{"compound": "MgSb2S4", "space_group": "C2/m", "method": "r2SCAN+rVV10 and r2SCAN", "strongest infrared line [cm-1]": 207, "strongest infrared line's intensity [km/mol]": 1198, "total infrared intensity [km/mol]": 3614, "highest polar longitudinal frequency [cm-1]": 360}
{"compound": "monoclinic YTiO3", "space_group": "Cc", "method": "r2SCAN+U and HSE06", "strongest infrared line [cm-1]": 478, "strongest infrared line's intensity [km/mol]": 500, "total infrared intensity [km/mol]": 5523, "highest polar longitudinal frequency [cm-1]": 748}
{"compound": "GdOCl", "space_group": "P4/nmm", "method": "r2SCAN and HSE06", "strongest infrared line [cm-1]": 343, "strongest infrared line's intensity [km/mol]": 1134, "total infrared intensity [km/mol]": 1732, "highest polar longitudinal frequency [cm-1]": 566}
{"compound": "Ga8SbAs7", "space_group": "F-43m", "method": "DFT (r2SCAN)", "strongest infrared line [cm-1]": 260, "strongest infrared line's intensity [km/mol]": 2620, "total infrared intensity [km/mol]": 2854, "highest polar longitudinal frequency [cm-1]": 278}
{"compound": "triclinic MgV4O10", "space_group": "P-1", "method": "r2SCAN+U and HSE06", "strongest infrared line [cm-1]": 645, "strongest infrared line's intensity [km/mol]": 3143, "total infrared intensity [km/mol]": 14259, "highest polar longitudinal frequency [cm-1]": 1047}
{"compound": "tetragonal Zn3BeSe4", "space_group": "I-42m", "method": "DFT (r2SCAN)", "strongest infrared line [cm-1]": 449, "strongest infrared line's intensity [km/mol]": 805, "total infrared intensity [km/mol]": 2092, "highest polar longitudinal frequency [cm-1]": 487}
{"compound": "Mg2ZnTe3", "space_group": "Cc", "method": "r2SCAN+rVV10 and r2SCAN", "strongest infrared line [cm-1]": 241, "strongest infrared line's intensity [km/mol]": 258, "total infrared intensity [km/mol]": 1338, "highest polar longitudinal frequency [cm-1]": 286}
{"compound": "rhombohedral Sr7CaRh2O12", "space_group": "R32", "method": "PBEsol+U", "strongest infrared line [cm-1]": 449, "strongest infrared line's intensity [km/mol]": 3085, "total infrared intensity [km/mol]": 15140, "highest polar longitudinal frequency [cm-1]": 565}
{"compound": "tetragonal SrAl2Te4", "space_group": "I422", "method": "r2SCAN+rVV10 and r2SCAN", "strongest infrared line [cm-1]": 289, "strongest infrared line's intensity [km/mol]": 929, "total infrared intensity [km/mol]": 1962, "highest polar longitudinal frequency [cm-1]": 333}
{"compound": "monoclinic CrO2F2", "space_group": "P2_1/c", "method": "r2SCAN+rVV10 and r2SCAN", "strongest infrared line [cm-1]": 654, "strongest infrared line's intensity [km/mol]": 315, "total infrared intensity [km/mol]": 1427, "highest polar longitudinal frequency [cm-1]": 1113}
{"compound": "monoclinic MgNiF5", "space_group": "C2/c", "method": "r2SCAN+U and HSE06", "strongest infrared line [cm-1]": 653, "strongest infrared line's intensity [km/mol]": 518, "total infrared intensity [km/mol]": 2047, "highest polar longitudinal frequency [cm-1]": 763}
{"compound": "MgHfN2", "space_group": "I41/amd", "method": "DFT (r2SCAN)", "strongest infrared line [cm-1]": 379, "strongest infrared line's intensity [km/mol]": 2782, "total infrared intensity [km/mol]": 7476, "highest polar longitudinal frequency [cm-1]": 723}
{"compound": "BaSr2(PO4)2", "space_group": "R-3m", "method": "DFT (r2SCAN)", "strongest infrared line [cm-1]": 1002, "strongest infrared line's intensity [km/mol]": 3465, "total infrared intensity [km/mol]": 7959, "highest polar longitudinal frequency [cm-1]": 1108}
{"compound": "C16H14K2N6O5", "space_group": "C2", "method": "r2SCAN+rVV10 and r2SCAN", "strongest infrared line [cm-1]": 3444, "strongest infrared line's intensity [km/mol]": 2344, "total infrared intensity [km/mol]": 9820, "highest polar longitudinal frequency [cm-1]": 3459}
{"compound": "β-MnSe", "method": "r2SCAN and HSE06", "strongest infrared line [cm-1]": 215, "strongest infrared line's intensity [km/mol]": 332, "total infrared intensity [km/mol]": 332, "highest polar longitudinal frequency [cm-1]": 259}
{"compound": "triclinic Al11O15N", "space_group": "P1", "method": "DFT (r2SCAN)", "strongest infrared line [cm-1]": 510, "strongest infrared line's intensity [km/mol]": 1410, "total infrared intensity [km/mol]": 21783, "highest polar longitudinal frequency [cm-1]": 981}
{"compound": "monoclinic AgVP2S6", "space_group": "P2/c", "method": "r2SCAN+rVV10 and PBEsol+U", "strongest infrared line [cm-1]": 633, "strongest infrared line's intensity [km/mol]": 955, "total infrared intensity [km/mol]": 3496, "highest polar longitudinal frequency [cm-1]": 653}
{"compound": "KYGeS4", "space_group": "P21", "method": "r2SCAN+rVV10 and r2SCAN", "strongest infrared line [cm-1]": 240, "strongest infrared line's intensity [km/mol]": 371, "total infrared intensity [km/mol]": 1994, "highest polar longitudinal frequency [cm-1]": 448}
{"compound": "K2PdH4", "space_group": "I4/mmm", "method": "DFT (r2SCAN)", "strongest infrared line [cm-1]": 1530, "strongest infrared line's intensity [km/mol]": 3404, "total infrared intensity [km/mol]": 3964, "highest polar longitudinal frequency [cm-1]": 1606}
{"compound": "triclinic BOS", "space_group": "P1", "method": "r2SCAN+rVV10 and r2SCAN", "strongest infrared line [cm-1]": 1258, "strongest infrared line's intensity [km/mol]": 1314, "total infrared intensity [km/mol]": 2135, "highest polar longitudinal frequency [cm-1]": 1358}
{"compound": "ilmenite-type NiMnO3", "space_group": "R-3", "method": "PBEsol+U", "strongest infrared line [cm-1]": 519, "strongest infrared line's intensity [km/mol]": 2141, "total infrared intensity [km/mol]": 3668, "highest polar longitudinal frequency [cm-1]": 683}
{"compound": "triclinic PtSi3As2", "space_group": "P1", "method": "DFT (r2SCAN)", "strongest infrared line [cm-1]": 432, "strongest infrared line's intensity [km/mol]": 151, "total infrared intensity [km/mol]": 1251, "highest polar longitudinal frequency [cm-1]": 465}
{"compound": "Rb2Zn3O4", "space_group": "C2/c", "method": "DFT (r2SCAN)", "strongest infrared line [cm-1]": 375, "strongest infrared line's intensity [km/mol]": 1043, "total infrared intensity [km/mol]": 3987, "highest polar longitudinal frequency [cm-1]": 575}
{"compound": "tetragonal SrAg2S2", "space_group": "I4_1/amd", "method": "DFT (r2SCAN)", "strongest infrared line [cm-1]": 186, "strongest infrared line's intensity [km/mol]": 422, "total infrared intensity [km/mol]": 1018, "highest polar longitudinal frequency [cm-1]": 362}